{"formula": "BaLa2CdO5", "sg": "I4/mcm", "xc": "r²SCAN", "m_n* parallel to the (001) plane [m₀]": 0.74, "electron effective mass along c [m₀]": 2.2}